Compound & Space group & System & Functional & Remark & Result \\
\hline
monoclinic ZrNb2Te6 (zirconium niobium telluride) & C2/m, #12 & 2D sheet, layer number N = 1 & r2SCAN+rVV10 & doubtful: it includes the strain energy of another functional's geometry & ΔHf -0.58 eV/atom \\
scheelite-type BaMoO4 & I41/a, #88 & cadmium atom occupying a molybdenum lattice site (Cd_Mo), 1-in-4 replacement & r²SCAN & - & M_tot per cell 4 Bohr magnetons; highest spin magnetic moment among all atomic sites 0.871 Bohr magnetons \\
hexagonal Ti5Ru intermetallic & P63/mmc, #194 & (10-10) surface, 14.1-Å-thick slab & r²SCAN & - & ⟨dNN⟩ 2.582 angstrom; film thickness measured between the outermost atomic centers 12.74 angstrom; closest atom–atom distance 2.468 angstrom \\
Heusler FeCo2Ge & - & molybdenum atom occupying an iron lattice site (Mo_Fe), 1-in-8 replacement & r²SCAN & - & substitutional energy 0.92 eV \\